Simulation summary

1. Y₂InSn₃ (Cmmm, #65): r²SCAN+rVV10 surface energy for the energetically favored orientation and termination 0.92 J m⁻²
2. Y₆CoBi₂ (P6̄2m, #189): r²SCAN surface energy for the energetically favored orientation and termination 0.85 J m⁻²
3. W5Mo3 (P4/mmm): r²SCAN+rVV10 surface energy for the energetically favored orientation and termination 3.45 J m⁻², work function Φ for the most stable facet and termination 4.61 eV
4. Ti₃NbIr₂ (Cmmm, #65): r²SCAN surface energy for the energetically favored orientation and termination 2.12 J m⁻², work function Φ for the most stable facet and termination 4.30 eV
5. Zr3GeO (Cmcm): r²SCAN+rVV10 surface energy for the energetically favored orientation and termination 1.66 J m⁻², work function Φ for the most stable facet and termination 3.75 eV
6. Co2Ge (Pnma): r²SCAN surface energy for the energetically favored orientation and termination 1.27 J m⁻²
7. ScMg₂Ni (I4/mmm, #139): r²SCAN surface energy for the energetically favored orientation and termination 0.78 J m⁻², work function Φ for the most stable facet and termination 3.33 eV
8. Gd₂BiO₂ (I4/mmm, #139): r²SCAN surface energy for the energetically favored orientation and termination 0.82 J m⁻², work function Φ for the most stable facet and termination 3.31 eV
9. NaTi₄Te₈ (R3̄m, #166): r²SCAN+rVV10 surface energy for the energetically favored orientation and termination 0.18 J m⁻²
10. La₄SeS₂ (R3̄m, #166): r²SCAN surface energy for the energetically favored orientation and termination 0.65 J m⁻², work function Φ for the most stable facet and termination 3.29 eV
11. rock-salt scandium arsenide (Fm3̄m, #225): r²SCAN surface energy for the energetically favored orientation and termination 0.75 J m⁻², work function Φ for the most stable facet and termination 4.32 eV
12. Zr₅CSb₃ (P6₃/mcm, #193): r²SCAN surface energy for the energetically favored orientation and termination 0.93 J m⁻², work function Φ for the most stable facet and termination 4.94 eV
13. LaMgAl₄ (P6/mmm, #191): r²SCAN surface energy for the energetically favored orientation and termination 1.00 J m⁻², work function Φ for the most stable facet and termination 3.84 eV
14. perovskite CaTcO₃: r²SCAN surface energy for the energetically favored orientation and termination 1.17 J m⁻²
15. Sc2Hf3N4 (C2/m): r²SCAN surface energy for the energetically favored orientation and termination 1.57 J m⁻², work function Φ for the most stable facet and termination 2.62 eV
16. La₁₆Al₁₃ (P6̄2m, #189): r²SCAN surface energy for the energetically favored orientation and termination 0.75 J m⁻²